I2 O1 Sr2 in #72, S_I, sublattice concentration 1/12
functional: GGA-PBEsol
net spin moment of the cell: 1 μB
largest spin moment on one atom: 0.554 μB

α-germanium(II) selenide in #62, Co_Ge, sublattice concentration 1/16
functional: PBEsol+DMFT
largest lasting moment of a d shell in the paramagnet: 2.844 μB
largest instantaneous moment of a d shell: 2.885 μB